Relaxed structures from a DFT study of Ta on Al's site in Al2O3 (R-3c)

They can include metastable forms and reference structures, such as a clean host or a free molecule. Learned potentials proposed many of the starting structures, and made any amorphous part.

A periodic cell (Al75O114Ta, charge -4), relaxed in HSE06:
190
Lattice="4.7596 10.9917 -4.3321 7.1393 -9.6178 -4.3321 -11.8989 -1.374 -4.3321" pbc="T T T"
Al 0.017 -0.009 -11.086
Al 0.008 -2.762 -10.574
Al -2.369 1.384 -10.597
Al 2.395 1.357 -10.576
O -3.131 -5.385 -9.764
O -0.977 -4.149 -9.792
O -3.125 -2.858 -9.755
O 4.065 -1.217 -9.781
O -3.297 0.003 -9.753
O 1.639 -2.871 -9.668
O -0.732 -1.267 -9.744
O 1.459 0 -9.739
O 6.225 0.018 -9.742
O -0.732 1.258 -9.736
O 4.049 1.293 -9.742
O -3.1 2.845 -9.727
O 1.655 2.857 -9.735
O -0.909 4.11 -9.736
O -3.075 5.351 -9.705
O -5.461 6.834 -9.544
Al -0.01 -5.543 -9.012
Al -4.759 -5.489 -8.894
Al -2.378 -1.386 -8.917
Al 7.127 -1.369 -8.905
Al 2.428 -1.347 -8.9
Al 0 2.74 -8.899
Al -4.755 2.762 -8.906
Al 4.766 2.769 -8.908
Al -2.376 6.867 -8.882
Al -4.728 8.227 -8.525
Al -4.782 -8.251 -8.409
Al -2.379 -4.155 -8.439
Al -4.748 0.009 -8.43
Al 0.008 -0.011 -8.429
Al 4.769 0.024 -8.437
Al 9.519 -0.005 -8.403
Al -2.383 4.125 -8.411
Al 2.379 4.137 -8.43
Al 2.249 -3.966 -8.06
O 0.488 -4.367 -7.774
O 3.338 -2.52 -7.768
O -1.643 -8.36 -7.575
O -6.426 -8.337 -7.551
O -4.052 -6.765 -7.566
O 0.706 -6.809 -7.594
O -1.548 -5.584 -7.63
O -6.19 -5.503 -7.568
O 3.251 -5.446 -7.553
O -4.028 -4.236 -7.584
O 5.489 -4.216 -7.571
O -1.682 -2.653 -7.634
O -6.382 -2.635 -7.595
O 7.864 -2.632 -7.584
O -3.84 -1.376 -7.595
O 0.932 -1.36 -7.584
O 10.42 -1.387 -7.555
O 5.725 -1.332 -7.578
O -6.378 -0.103 -7.594
O -1.663 -0.104 -7.609
O 3.134 -0.063 -7.627
O 7.88 -0.099 -7.568
O -4.023 1.485 -7.585
O 0.725 1.5 -7.597
O 5.505 1.505 -7.586
O 10.248 1.499 -7.57
O -6.223 2.719 -7.605
O -1.459 2.751 -7.569
O 3.312 2.77 -7.596
O 8.061 2.765 -7.583
O -4.033 3.996 -7.581
O 0.728 4.014 -7.581
O 5.488 4.021 -7.58
O -1.627 5.599 -7.585
O 3.12 5.606 -7.586
O 0.911 6.849 -7.582
O -1.606 8.118 -7.553
O -3.849 -9.571 -7.507
O -6.437 5.569 -7.505
O -3.816 6.868 -7.529
O -6.416 8.11 -7.54
O -4.012 9.745 -7.525
Al -7.143 1.348 -6.757
Al 2.405 1.378 -6.775
Al -7.158 -6.858 -6.725
Al -2.41 -6.896 -6.739
Al 2.344 -6.861 -6.727
Al -4.76 -2.75 -6.737
Al -0.043 -2.833 -6.743
Al 9.512 -2.755 -6.746
Al 4.795 -2.704 -6.742
Al -2.379 1.369 -6.735
Al 7.15 1.395 -6.748
Al -0.005 5.495 -6.735
Al 4.776 5.523 -6.74
Al -2.374 9.603 -6.748
Al -4.749 5.482 -6.634
Al 2.369 -9.604 -6.261
Al -0.054 -5.532 -6.332
O 1.744 -3.29 -6.347
Al -2.389 -1.381 -6.288
Al 7.153 -1.357 -6.264
Al -9.542 2.736 -6.271
Al -4.765 2.74 -6.268
Al 4.77 2.772 -6.267
Al -2.393 6.867 -6.252
Al 2.361 6.875 -6.268
Al -4.757 -5.503 -6.246
Al 4.73 -5.46 -6.24
Al 2.318 -1.475 -6.182
Al -7.176 -1.426 -6.242
Al 0.005 2.752 -6.249
Al 7.167 6.917 -6.242
O -0.744 -1.517 -5.558
O -0.744 -4.072 -5.52
O -3.132 0.112 -5.45
O 1.682 0.204 -5.513
O -7.882 2.603 -5.454
O 1.671 2.688 -5.458
O -5.507 4.172 -5.464
O -3.266 5.477 -5.46
O 3.985 -9.728 -5.378
O 1.645 -8.134 -5.415
O 6.377 -8.017 -5.377
O -0.939 -6.883 -5.427
O 3.817 -6.851 -5.414
O -3.11 -5.609 -5.406
O 1.603 -5.644 -5.414
O 6.389 -5.551 -5.411
O -5.475 -4.019 -5.413
O 4.04 -3.979 -5.392
O -3.299 -2.752 -5.426
O 6.235 -2.73 -5.414
O -5.481 -1.493 -5.426
O 4.057 -1.472 -5.434
O -7.864 0.11 -5.424
O 6.426 0.129 -5.426
O -10.439 1.418 -5.366
O -5.685 1.356 -5.43
O -0.929 1.365 -5.431
O 3.866 1.408 -5.444
O -3.117 2.636 -5.407
O 6.426 2.647 -5.426
O -0.732 4.232 -5.405
O 4.032 4.242 -5.421
O 1.452 5.501 -5.417
O 6.214 5.487 -5.411
O 4.017 6.75 -5.409
O -0.737 6.754 -5.399
O 1.596 8.339 -5.418
O -7.975 -2.74 -5.324
O 3.728 9.528 -5.327
O -10.202 -1.412 -5.189
Al 2.228 -3.966 -4.711
Al 0.025 -0.088 -4.737
Al 4.762 -8.235 -4.592
Al -2.3 -4.105 -4.601
O 1.639 -2.116 -4.554
Al -4.763 -0.013 -4.583
Al 4.782 0.027 -4.595
Al 2.382 4.136 -4.577
Al -2.428 4.162 -4.567
Al -9.513 0.03 -4.517
Al 4.774 8.223 -4.538
Al 2.386 -6.813 -4.086
Al -4.748 -2.768 -4.093
Al 4.78 -2.768 -4.075
Al -7.138 1.348 -4.107
Al -2.411 1.407 -4.084
Al 2.348 1.398 -4.125
Al -0.012 5.498 -4.09
Al 4.773 5.495 -4.087
Al 0.058 -2.396 -3.567
O -4.059 -1.264 -3.251
O -6.222 -0.014 -3.259
O 3.393 0.045 -3.331
O -4.08 1.286 -3.261
O 0.756 1.503 -3.282
O 3.11 2.866 -3.269
O 3.104 5.377 -3.262
O 3.108 -5.391 -3.213
O 0.922 -4.103 -3.24
O -1.729 -2.886 -3.247
O -1.688 0.069 -3.203
O -1.7 2.91 -3.246
O 0.915 4.161 -3.236
O 3.282 -2.899 -3.096
Al 2.266 -1.368 -3.006
Al -2.423 -1.367 -2.384
Al -0.047 2.789 -2.358
Ta 0.192 -0.212 -2.207

A periodic cell (Al75O114Ta, charge -3, net moment 1 μB), relaxed in HSE06:
190
Lattice="4.7596 10.9917 -4.3321 7.1393 -9.6178 -4.3321 -11.8989 -1.374 -4.3321" pbc="T T T"
Al 0.015 0.031 -10.954
Al -0.009 -2.726 -10.586
Al -2.388 1.385 -10.61
Al 2.385 1.355 -10.602
O -3.392 0.011 -9.854
O -0.736 1.372 -9.912
O -0.919 -4.138 -9.761
O -0.732 -1.251 -9.793
O 1.528 -0.006 -9.824
O 6.227 0.004 -9.757
O 4.045 1.252 -9.758
O -3.127 2.873 -9.756
O -0.925 4.136 -9.757
O -3.116 -5.385 -9.743
O 1.652 -2.859 -9.75
O -3.095 -2.845 -9.737
O 4.041 -1.257 -9.748
O 1.648 2.841 -9.74
O -3.105 5.394 -9.742
Al -2.37 -1.254 -9
Al -4.765 -5.504 -8.895
Al -0.004 -5.501 -8.89
Al 7.15 -1.359 -8.903
Al 2.342 -1.332 -8.925
Al -0.036 2.678 -8.928
Al 4.761 2.72 -8.903
Al -4.783 2.767 -8.902
Al -2.377 6.893 -8.9
Al -4.758 -8.266 -8.43
Al -2.376 -4.184 -8.4
Al 2.39 -4.107 -8.416
Al -4.799 0.044 -8.448
Al 4.75 -0.018 -8.435
Al 9.534 0.014 -8.448
Al 2.369 4.102 -8.424
Al -2.39 4.17 -8.44
Al -4.776 8.259 -8.415
O -1.983 0.447 -7.93
Al -0.279 -0.202 -7.8
O -3.818 -9.622 -7.61
O -1.643 -8.38 -7.58
O -6.434 -8.334 -7.64
O -4.037 -6.774 -7.579
O 0.748 -6.797 -7.574
O -1.441 -5.615 -7.606
O -6.218 -5.501 -7.585
O 3.311 -5.477 -7.568
O -4.057 -4.258 -7.59
O 0.776 -4.314 -7.561
O 5.508 -4.223 -7.578
O 3.175 -2.66 -7.585
O -6.415 -2.634 -7.579
O 7.873 -2.628 -7.57
O 1.04 -1.502 -7.569
O 5.691 -1.372 -7.584
O 10.432 -1.373 -7.597
O -3.979 -1.346 -7.646
O -6.449 -0.094 -7.597
O 3.116 -0.115 -7.582
O 7.865 -0.111 -7.605
O 0.667 1.466 -7.565
O 5.471 1.476 -7.593
O 10.241 1.491 -7.606
O -4.165 1.579 -7.577
O 3.284 2.721 -7.578
O 8.046 2.75 -7.607
O -6.283 2.788 -7.569
O -1.463 2.896 -7.562
O 0.737 4.021 -7.574
O 5.477 3.99 -7.581
O -4.06 4.063 -7.603
O -6.421 5.62 -7.575
O -1.655 5.645 -7.58
O -3.831 6.895 -7.574
O 0.92 6.856 -7.566
O -6.419 8.137 -7.587
O -1.633 8.146 -7.586
O -3.996 9.728 -7.613
O 3.097 5.564 -7.548
O -1.574 -3.097 -7.341
Al 2.341 1.347 -6.751
Al 7.12 1.376 -6.771
Al -7.124 -6.879 -6.745
Al -2.389 -6.911 -6.734
Al 2.398 -6.867 -6.734
Al 0.052 -2.883 -6.653
Al 4.786 -2.752 -6.734
Al -4.737 -2.738 -6.736
Al 9.523 -2.731 -6.722
Al -7.174 1.381 -6.746
Al -2.477 1.58 -6.719
Al -4.769 5.527 -6.736
Al -0.004 5.514 -6.74
Al 4.75 5.465 -6.724
Al -2.369 9.621 -6.749
Ta -2.177 -1.255 -6.487
Al 2.392 -9.618 -6.275
Al -4.754 -5.493 -6.252
Al 4.774 -5.505 -6.255
Al -7.135 -1.369 -6.268
Al 2.401 -1.436 -6.26
Al 4.722 2.73 -6.257
Al -9.531 2.75 -6.258
Al -4.833 2.789 -6.26
Al -0.007 2.822 -6.274
Al -2.376 6.889 -6.256
Al 2.376 6.864 -6.26
Al 0.009 -5.578 -6.244
Al 7.149 -1.357 -6.246
Al 7.145 6.857 -6.235
O 6.361 0.121 -5.452
O 4.039 -9.729 -5.443
O 1.652 -8.154 -5.41
O 6.414 -8.144 -5.45
O -0.925 -6.932 -5.41
O 3.846 -6.881 -5.426
O 1.681 -5.656 -5.401
O -3.097 -5.633 -5.418
O 6.423 -5.606 -5.42
O -5.511 -4.018 -5.421
O 4.073 -4.031 -5.398
O -3.342 -2.829 -5.393
O 1.568 -2.843 -5.401
O -8.05 -2.744 -5.42
O 6.228 -2.742 -5.414
O -10.234 -1.494 -5.416
O -5.491 -1.473 -5.417
O 4.041 -1.499 -5.409
O -7.879 0.111 -5.428
O 1.61 0.078 -5.439
O -3.19 0.336 -5.423
O -10.435 1.388 -5.403
O -5.725 1.393 -5.413
O 3.8 1.357 -5.421
O -0.98 1.617 -5.355
O -7.883 2.633 -5.42
O 1.637 2.636 -5.425
O 6.366 2.654 -5.424
O -3.181 2.772 -5.424
O 4.015 4.224 -5.412
O -5.509 4.257 -5.413
O -0.727 4.3 -5.409
O -3.302 5.524 -5.416
O 1.46 5.501 -5.397
O 6.203 5.487 -5.406
O -0.725 6.785 -5.41
O 4.032 6.754 -5.402
O 6.438 8.328 -5.37
O 1.649 8.357 -5.419
O 3.836 9.623 -5.445
O -0.628 -4.205 -5.281
O -0.593 -1.819 -5.233
Al -0.24 -0.058 -5.084
Al 4.782 -8.255 -4.59
Al 2.432 -4.171 -4.557
Al -2.332 -4.137 -4.601
Al -9.532 -0.013 -4.581
Al -4.761 0.023 -4.594
Al 4.739 0.001 -4.574
Al 2.369 4.106 -4.566
Al -2.379 4.165 -4.566
Al 4.763 8.269 -4.57
Al 2.379 -6.89 -4.098
Al -4.727 -2.757 -4.108
Al 4.769 -2.747 -4.081
Al 2.308 1.335 -4.093
Al -7.147 1.366 -4.099
Al -2.386 1.408 -4.088
Al 0.012 5.512 -4.091
Al 4.733 5.522 -4.082
Al 0.075 -2.814 -3.962
O -4.016 -1.252 -3.271
O -6.208 0 -3.259
O -1.452 -0.025 -3.346
O 3.296 -0.013 -3.26
O 3.085 2.855 -3.259
O 3.123 -5.408 -3.244
O 0.971 -4.178 -3.188
O -1.646 -2.918 -3.204
O 3.14 -2.888 -3.223
O -4.032 1.28 -3.231
O 0.747 1.293 -3.21
O -1.668 2.889 -3.231
O 0.915 4.128 -3.247
O 3.088 5.389 -3.245
O 0.788 -1.354 -3.149
Al -2.354 -1.378 -2.446
Al 2.402 -1.392 -2.385
Al 0.002 2.734 -2.408
Al 0.037 -0.017 -2.067

A periodic cell (Al75O114Ta, charge -2, net moment 2 μB), relaxed in HSE06:
190
Lattice="4.7596 10.9917 -4.3321 7.1393 -9.6178 -4.3321 -11.8989 -1.374 -4.3321" pbc="T T T"
Ta 0 0 -11.247
Al 0.006 -2.792 -10.565
Al -2.421 1.391 -10.565
Al 2.416 1.401 -10.565
O -3.108 -5.383 -9.749
O -0.929 -4.148 -9.738
O -3.122 -2.867 -9.746
O 1.665 -2.894 -9.72
O -0.757 -1.355 -9.687
O 4.044 -1.271 -9.746
O -3.338 0.005 -9.72
O 1.552 0.022 -9.687
O 6.217 -0.001 -9.749
O -0.794 1.333 -9.687
O 4.057 1.268 -9.738
O -3.127 2.879 -9.738
O 1.674 2.889 -9.72
O -0.921 4.138 -9.746
O -3.107 5.384 -9.749
Al -4.759 -5.473 -8.906
Al 0.005 -5.503 -8.905
Al -2.397 -1.384 -8.887
Al 2.398 -1.384 -8.887
Al 7.12 -1.385 -8.906
Al -4.767 2.748 -8.905
Al 0.001 2.769 -8.887
Al 4.764 2.755 -8.905
Al -2.36 6.858 -8.906
Al 0 0 -8.452
Al -4.776 -8.186 -8.425
Al -2.377 -4.124 -8.419
Al 2.381 -4.127 -8.419
Al -4.764 0.001 -8.419
Al 4.76 0.003 -8.419
Al 9.478 -0.043 -8.426
Al -2.382 4.121 -8.419
Al 2.384 4.125 -8.419
Al -4.701 8.229 -8.425
O -3.643 -9.322 -7.564
O -6.438 -8.335 -7.569
O -1.534 -8.3 -7.566
O -4.026 -6.708 -7.58
O 0.752 -6.739 -7.586
O -6.22 -5.48 -7.574
O -1.454 -5.495 -7.58
O 3.305 -5.488 -7.577
O -4.031 -4.217 -7.583
O 0.722 -4.233 -7.586
O 5.488 -4.228 -7.58
O -1.666 -2.652 -7.563
O -6.405 -2.639 -7.58
O 3.115 -2.64 -7.583
O 7.857 -2.647 -7.574
O -3.843 -1.378 -7.583
O 0.93 -1.372 -7.588
O 5.668 -1.383 -7.583
O 10.438 -1.408 -7.569
O -6.405 -0.118 -7.577
O -1.652 -0.119 -7.588
O 3.13 -0.117 -7.563
O 7.823 -0.133 -7.58
O -4.027 1.492 -7.586
O 0.723 1.491 -7.588
O 5.486 1.488 -7.58
O 9.895 1.505 -7.564
O -6.211 2.719 -7.586
O 3.306 2.742 -7.586
O -1.464 2.769 -7.563
O 7.956 2.821 -7.566
O -4.032 4.007 -7.58
O 0.729 4.017 -7.583
O 5.461 4.02 -7.586
O -6.421 5.479 -7.566
O -1.635 5.6 -7.583
O 3.101 5.606 -7.577
O -3.796 6.841 -7.58
O 0.918 6.866 -7.58
O -6.251 7.816 -7.564
O -1.636 8.127 -7.574
O -3.998 9.743 -7.569
Al -7.145 -6.854 -6.733
Al -2.368 -6.868 -6.739
Al 2.39 -6.865 -6.74
Al 9.509 -2.761 -6.733
Al -4.756 -2.739 -6.734
Al -0.001 -2.733 -6.738
Al 4.751 -2.75 -6.734
Al -7.14 1.363 -6.74
Al -2.366 1.368 -6.738
Al 2.368 1.365 -6.738
Al 7.133 1.383 -6.739
Al -4.764 5.485 -6.739
Al 0.006 5.488 -6.734
Al 4.751 5.502 -6.74
Al -2.363 9.615 -6.733
Al 2.387 -9.621 -6.275
Al -4.75 -5.488 -6.26
Al 0.001 -5.485 -6.261
Al 4.781 -5.497 -6.258
Al -7.15 -1.392 -6.258
Al 7.128 -1.37 -6.26
Al -9.524 2.743 -6.275
Al -4.751 2.742 -6.261
Al 4.75 2.744 -6.261
Al -2.377 6.858 -6.26
Al 2.37 6.888 -6.258
Al 7.139 6.877 -6.275
Al -2.36 -1.368 -6.243
Al 2.365 -1.36 -6.243
Al -0.004 2.728 -6.243
O 1.469 -2.776 -5.459
O -3.138 0.116 -5.459
O 1.67 2.659 -5.459
O 4.017 -9.727 -5.447
O 1.643 -8.125 -5.43
O 6.332 -8.035 -5.428
O -0.912 -6.854 -5.407
O 3.815 -6.848 -5.417
O -3.102 -5.594 -5.415
O 1.646 -5.598 -5.415
O 6.415 -5.572 -5.405
O -5.476 -4.011 -5.413
O -0.73 -4.017 -5.416
O 4.037 -4.01 -5.418
O -8.033 -2.769 -5.405
O -3.303 -2.744 -5.411
O 6.212 -2.738 -5.413
O -10.124 -1.466 -5.428
O -5.491 -1.491 -5.418
O -0.723 -1.496 -5.425
O 4.029 -1.489 -5.411
O -7.837 0.12 -5.417
O 1.658 0.121 -5.425
O 6.396 0.11 -5.415
O -10.432 1.384 -5.447
O -5.67 1.374 -5.415
O -0.934 1.374 -5.425
O 3.844 1.376 -5.416
O -7.858 2.64 -5.43
O -3.113 2.641 -5.416
O 6.392 2.637 -5.407
O -5.479 4.217 -5.407
O -0.724 4.233 -5.411
O 4.025 4.224 -5.415
O -3.293 5.484 -5.415
O 1.455 5.501 -5.417
O 6.215 5.485 -5.43
O -0.735 6.748 -5.413
O 4.024 6.727 -5.417
O 1.619 8.341 -5.405
O 6.415 8.342 -5.447
O 3.793 9.501 -5.428
Al -2.375 -4.116 -4.569
Al 2.382 -4.105 -4.581
Al -4.746 -0.01 -4.581
Al 4.753 0.001 -4.569
Al -2.377 4.115 -4.569
Al 2.365 4.115 -4.581
Al 4.668 -8.224 -4.546
Al -9.455 0.069 -4.546
Al 4.789 8.154 -4.546
Al 0 0 -4.389
Al 2.338 -6.829 -4.094
Al -4.75 -2.746 -4.087
Al 0.002 -2.744 -4.107
Al 4.753 -2.741 -4.087
Al -7.083 1.39 -4.094
Al -2.376 1.371 -4.107
Al 2.376 1.373 -4.107
Al 4.746 5.439 -4.094
Al -0.002 5.487 -4.087
O 3.105 -5.365 -3.254
O 0.918 -4.135 -3.264
O -1.66 -2.873 -3.256
O 3.11 -2.855 -3.258
O -4.027 -1.266 -3.258
O 0.77 -1.33 -3.343
O -6.198 -0.007 -3.254
O -1.536 -0.001 -3.343
O 3.319 -0.001 -3.256
O -4.04 1.273 -3.264
O 0.768 1.331 -3.343
O -1.658 2.874 -3.256
O 3.123 2.862 -3.264
O 0.918 4.121 -3.258
O 3.094 5.371 -3.254
Al -2.321 -1.321 -2.447
Al 2.305 -1.35 -2.447
Al 0.017 2.671 -2.447
Al 0 0 -0.787

A periodic cell (Al75O114Ta, net moment 2 μB), relaxed in HSE06:
190
Lattice="4.7596 10.9917 -4.3321 7.1393 -9.6178 -4.3321 -11.8989 -1.374 -4.3321" pbc="T T T"
Al 0.001 0.002 -11.085
Al 0.003 -2.753 -10.598
Al -2.376 1.379 -10.598
Al 2.381 1.371 -10.589
O -3.114 -5.386 -9.75
O -0.921 -4.136 -9.771
O -3.108 -2.866 -9.773
O -0.723 -1.258 -9.773
O -3.308 0.003 -9.773
O 1.462 -0.003 -9.75
O 6.219 0.003 -9.752
O -0.717 1.271 -9.77
O 1.649 -2.858 -9.749
O 4.032 -1.258 -9.747
O 4.031 1.262 -9.746
O 1.652 2.849 -9.745
O -3.109 2.857 -9.749
O -0.926 4.118 -9.749
O -3.119 5.375 -9.746
Al -2.38 -1.374 -8.979
Al -4.765 -5.498 -8.904
Al 0.001 -5.494 -8.908
Al 2.385 -1.377 -8.904
Al 7.138 -1.375 -8.91
Al -0.002 2.748 -8.908
Al 4.758 2.747 -8.902
Al -4.759 2.754 -8.904
Al -2.403 6.861 -8.904
Al -4.759 -8.244 -8.423
Al -2.381 -4.144 -8.446
Al 2.386 -4.122 -8.427
Al -4.777 0.013 -8.446
Al 0.02 0.009 -8.446
Al 4.76 0.001 -8.423
Al 9.519 0 -8.43
Al -2.382 4.127 -8.427
Al 2.376 4.104 -8.422
Al -4.762 8.249 -8.42
O -1.591 -2.677 -7.666
O -3.902 -1.405 -7.666
O -1.646 -0.039 -7.665
O -3.835 -9.618 -7.585
O -6.411 -8.356 -7.586
O -1.655 -8.355 -7.578
O -4.033 -6.762 -7.58
O 0.723 -6.755 -7.577
O -6.219 -5.502 -7.588
O -1.46 -5.501 -7.582
O 3.304 -5.488 -7.574
O -4.033 -4.241 -7.585
O 0.74 -4.246 -7.586
O 5.493 -4.231 -7.581
O -6.427 -2.64 -7.586
O 3.115 -2.634 -7.588
O 7.868 -2.636 -7.587
O 0.93 -1.372 -7.584
O 5.683 -1.374 -7.586
O 10.442 -1.374 -7.591
O -6.414 -0.107 -7.582
O 3.113 -0.111 -7.58
O 7.867 -0.112 -7.591
O -4.036 1.492 -7.584
O 0.735 1.487 -7.582
O 5.487 1.488 -7.586
O 10.248 1.487 -7.591
O 3.304 2.745 -7.578
O 8.062 2.748 -7.587
O -6.219 2.752 -7.58
O -1.452 2.764 -7.586
O -4.035 4.015 -7.588
O 0.73 4.005 -7.577
O 5.487 4.01 -7.577
O -6.41 5.609 -7.586
O -1.659 5.606 -7.574
O 3.109 5.598 -7.579
O -3.841 6.872 -7.581
O -6.411 8.132 -7.587
O -1.66 8.13 -7.575
O -4.03 9.731 -7.577
O 0.914 6.846 -7.542
Al 9.52 -2.749 -6.753
Al 7.138 1.374 -6.753
Al -7.14 -6.871 -6.741
Al -2.384 -6.873 -6.735
Al 2.374 -6.857 -6.727
Al -4.801 -2.778 -6.74
Al 0.047 -2.768 -6.74
Al 4.762 -2.748 -6.741
Al -7.14 1.38 -6.735
Al -2.386 1.425 -6.74
Al 2.385 1.372 -6.735
Al -4.76 5.498 -6.741
Al -0.008 5.484 -6.727
Al 4.76 5.493 -6.734
Al -2.382 9.619 -6.734
Al -4.764 -5.503 -6.252
Al -0.003 -5.502 -6.258
Al 4.762 -5.497 -6.256
Al -7.143 -1.367 -6.258
Al 2.388 -1.375 -6.252
Al 7.133 -1.374 -6.266
Al -9.522 2.748 -6.257
Al 0.008 2.748 -6.258
Al -4.763 2.756 -6.252
Al 4.761 2.751 -6.257
Al -2.38 6.873 -6.256
Al 7.137 6.868 -6.256
Al 2.381 -9.606 -6.249
Ta -2.379 -1.374 -6.197
Al 2.369 6.866 -6.249
O 4.033 -9.73 -5.419
O 1.645 -8.131 -5.403
O 6.412 -8.135 -5.42
O -0.923 -6.874 -5.412
O 3.838 -6.865 -5.409
O -3.112 -5.637 -5.408
O 1.649 -5.614 -5.411
O 6.413 -5.61 -5.415
O -5.546 -4.04 -5.423
O -0.723 -4.011 -5.419
O 4.044 -4.014 -5.414
O -3.413 -2.921 -5.351
O 1.512 -2.782 -5.423
O -8.066 -2.743 -5.411
O 6.219 -2.747 -5.417
O -10.244 -1.481 -5.403
O -5.492 -1.49 -5.419
O -0.523 -1.495 -5.351
O 4.036 -1.487 -5.417
O -7.871 0.115 -5.412
O 1.678 0.124 -5.408
O 6.397 0.118 -5.438
O -3.203 0.295 -5.351
O -10.441 1.374 -5.414
O -5.705 1.392 -5.408
O -0.924 1.38 -5.419
O 3.846 1.38 -5.413
O -7.878 2.641 -5.413
O 1.655 2.637 -5.412
O 6.411 2.642 -5.418
O -3.106 2.701 -5.423
O -5.489 4.239 -5.417
O -0.722 4.236 -5.411
O 4.031 4.234 -5.414
O -3.305 5.51 -5.414
O 1.46 5.491 -5.403
O 6.213 5.495 -5.415
O -0.733 6.757 -5.409
O 4.028 6.759 -5.42
O 1.651 8.358 -5.419
O 6.415 8.353 -5.409
O 3.836 9.616 -5.419
Al 4.76 -8.242 -4.577
Al 2.399 -4.138 -4.572
Al -9.519 0.002 -4.57
Al 4.76 -0.002 -4.576
Al -2.376 4.147 -4.572
Al 2.382 4.121 -4.57
Al 4.761 8.243 -4.577
Al -2.368 -4.17 -4.55
Al -4.807 0.015 -4.55
Al 0.037 0.035 -4.549
Al 2.377 -6.874 -4.088
Al -4.778 -2.783 -4.073
Al 4.756 -2.753 -4.095
Al 0.04 -2.746 -4.073
Al -7.153 1.386 -4.089
Al -2.401 1.408 -4.073
Al 2.397 1.38 -4.089
Al 0.006 5.496 -4.088
Al 4.759 5.496 -4.091
O -1.65 -2.857 -3.265
O -4.029 -1.263 -3.265
O -1.459 0 -3.265
O 3.107 5.382 -3.254
O 3.109 -5.389 -3.249
O 0.929 -4.128 -3.243
O 3.115 -2.865 -3.242
O 0.754 -1.257 -3.21
O -6.226 0.005 -3.247
O 3.307 0.004 -3.245
O -4.047 1.282 -3.21
O 0.738 1.268 -3.247
O -1.648 2.869 -3.243
O 3.111 2.863 -3.246
O 0.923 4.121 -3.245
Al -2.38 -1.374 -2.408
Al 2.394 -1.375 -2.395
Al 0.003 2.75 -2.402
Al 0.009 -0.007 -1.917
